Within TASK, YAgS2 [P3m1] is found to have a directionally averaged hole effective mass (harmonic mean) of 1.091 m₀.
ZnHfSiO5 [C2/c] was studied in optB86b-vdW+U (remark: doubtful), where its directionally averaged hole effective mass (harmonic mean) equals 3.208 m₀.
Within DFT-PBEsol, Na2LaBiSe4 [P2/m] is found to have a directionally averaged hole effective mass (harmonic mean) of 0.465 m₀, a Hill-averaged shear modulus G_H of 21.07 GPa, a Hill Young's modulus E_H of 53.00 GPa, a Poisson's ratio (Hill) of 0.258 and a longitudinal wave speed c_L in a polycrystal of 3.443 km s⁻¹.
Ga2 N5 Sc2 Y1 [I4/mmm] was studied in DFT-r2SCAN, where its directionally averaged hole effective mass (harmonic mean) equals 0.332 m₀.